{"formula": "Na2TiGeO5", "sg": "P4/nmm", "case": "neutral O vacancy (1-fold site), 36-atom cell, from the pure elements", "xc": "r²SCAN+rVV10", "formation energy [eV]": 6.26}
{"formula": "NbVO5", "sg": "Pnma", "case": "Ru atom occupying a vanadium lattice site, 1-in-4 replacement", "xc": "HSE06", "theoretical widest gap near the Fermi level [eV]": 0.827, "theoretical gap between filled and empty levels [eV]": 0.000, "net spin moment of the cell [μB]": 1, "largest spin moment on one atom [μB]": 0.578}
{"formula": "YAg2Si2", "sg": "I4/mmm", "case": "Ti substituting for Y, 1 in 5", "xc": "HSE06", "density of states within about 0.4 eV of the Fermi level [states/eV per atom]": 0.198, "spin polarisation near the Fermi level [%]": 3.20, "largest spin moment on one atom [μB]": 1.189}
{"formula": "Nb6WZn", "sg": "I4/mmm", "xc": "r2SCAN", "lattice constant a [Å]": 4.625, "lattice constant c [Å]": 12.97}